When ordered In1.25Ga0.75O3 (P1, #1) (+1% (001) biaxial strain) is calculated with PBE (remark: doubtful), the harmonic mean of the directional hole effective masses is 3.175 m₀. When YSc2In2N5 (R-3m) (+1.6% biaxial strain in the (0001) plane) is calculated with PBE, the harmonic mean of the directional hole effective masses is 0.423 m₀.